DFT results

crystal & symmetry & case & method & result \\
\hline
Hf2Ge & I4/mcm & Al substituting for Ge, 1 in 8 & PBEsol & substitution energy 1.18 eV \\
cubic NaCrF6 (sodium chromium fluoride) & Fm-3m & - & PBEsol+SOC & net magnetic moment 0.12 μB/atom \\